DFT results

| Formula | Space group | Theory | Result |
|---|---|---|---|
| ZnZr$_4$ | I4/m | r2SCAN | mean atomic volume 21.3 Å3/atom |
| O$_6$PuRb$_3$Sr$_2$ | C2/m | r2SCAN | magnetization M 0.00 μ_B/atom |
| AsCaNi$_2$P | I4mm | r2SCAN | avg. Bader charge (Ca) 1.39 e; avg. Bader charge (Ni) -0.01 e; avg. Bader charge (As) -0.65 e; avg. Bader charge (P) -0.72 e |
| ZnIrNbO6 | No. 102 | r2SCAN | occupation n_3d per Zn atom 9.9; band center ε_3d − E$_{VBM}$ of occupied Zn states -5.19 eV; occupation n_5d per Ir atom 6.3; band center ε_5d − E$_{VBM}$ of occupied Ir states -4.32 eV; occupation n_4d per Nb atom 2.5; band center ε_4d − E$_{VBM}$ of occupied Nb states -4.92 eV |